First-principles data

crystal; space group; system; method; remark; result
K2Pb(SO4)2; R-3m; V on Pb's site; DD-RSH-CAM; -; (2+/+) CTL above the VBM 0.99 eV
stannite CuZn2InSe4; -; lithium dopant on a zinc site; HSE06 hybrid DFT; -; "(0/−) CTL above the VBM 0.06 eV; (0/−) CTL below the CBM 1.37 eV"
Ga4SiO8; C2/m; interstitial O; HSE06 hybrid DFT; -; "(2+/+) CTL above the VBM 0.63 eV; (2+/+) CTL below the CBM 3.96 eV"
rutile SnO2; -; aluminum interstitial; r2SCAN with HSE06 band edges; further charges may be stable; "(2+/+) CTL above the VBM 2.74 eV; (+/0) CTL above the VBM 2.81 eV"
Bi2Se3; C2/m; interstitial Se; HSE06 hybrid DFT; further charges may be stable; "(0/2−) CTL above the VBM 0.70 eV; (0/2−) CTL below the CBM 0.15 eV"
CsTa3O6(SeO3)2; P-3m1; nitrogen dopant on an oxygen site, Wyckoff site 6i, x = 0.49, y = 0.51, z = 0.82; r2SCAN with HSE06 band edges; further charges may be stable; "(3+/−) CTL above the VBM 1.90 eV; (3+/−) CTL below the CBM 2.24 eV"
orthorhombic Ca2Si; Pnma; silicon self-interstitial; DD-RSH-CAM; -; "(2+/+) CTL above the VBM 0.02 eV; (2+/+) CTL below the CBM 0.65 eV; (+/0) CTL above the VBM 0.36 eV; (+/0) CTL below the CBM 0.31 eV"
InVO4; Cmcm; O vacancy, site 8f at 0 0.25 0.05; DD-RSH-CAM; -; "(2+/+) CTL above the VBM 3.18 eV; (2+/+) CTL below the CBM 3.19 eV"
BaAl(BO3)F2; P-62c; lanthanum dopant on a barium site; r2SCAN with HSE06 band edges; further charges may be stable; "(+/−) CTL above the VBM 7.14 eV; (+/−) CTL below the CBM 1.17 eV; (−/3−) CTL above the VBM 7.85 eV; (−/3−) CTL below the CBM 0.45 eV"
Os2Si3; Pbcn; nitrogen dopant on a silicon site, Wyckoff position 8d at (0.13, 0.4, 0.4); HSE06 hybrid DFT; -; "(+/0) CTL above the VBM 0.68 eV; (+/0) CTL below the CBM 0.74 eV; (0/−) CTL above the VBM 0.81 eV; (0/−) CTL below the CBM 0.62 eV; (−/3−) CTL above the VBM 0.88 eV; (−/3−) CTL below the CBM 0.55 eV"
CaMg(AsO4)F; C2/c; Mo on As's site; DD-RSH-CAM; -; "(0/−) CTL above the VBM 6.68 eV; (0/−) CTL below the CBM 2.15 eV"
antimonselite (Sb2Se3); -; bromine dopant on a selenium site, Wyckoff site 4c, atomic coordinates 0.24, 0.25, 0.23; HSE06 hybrid DFT; The perfect crystal gains by a distortion that a defect or a carrier set off in another calculation, so it is probably unstable at 0 K, and these numbers are for the undistorted form; "(+/−) CTL above the VBM 0.58 eV; (+/−) CTL below the CBM 0.30 eV"
4H-SiC; P63mc; Na on C's site, site 2b at 1/3 2/3 0.44; r2SCAN with HSE06 band edges; -; "(3+/2+) CTL above the VBM 1.14 eV; (3+/2+) CTL below the CBM 2.00 eV"
Cu2TiTe3; C2/m; titanium vacancy; HSE06 hybrid DFT; -; "(2−/3−) CTL above the VBM 0.39 eV; (2−/3−) CTL below the CBM 0.00 eV"
Ba3CdTa2O9; P-3m1; Cd vacancy; r2SCAN with HSE06 band edges; further charges may be stable; "(2+/2−) CTL above the VBM 1.19 eV; (2+/2−) CTL below the CBM 3.90 eV"
Cu4SiP8; I41/a; Se on P's site, site 16f at 0.09 0.14 0.37; DD-RSH-CAM; -; "(+/0) CTL above the VBM 1.29 eV; (+/0) CTL below the CBM 0.49 eV; (0/−) CTL above the VBM 1.36 eV; (0/−) CTL below the CBM 0.42 eV"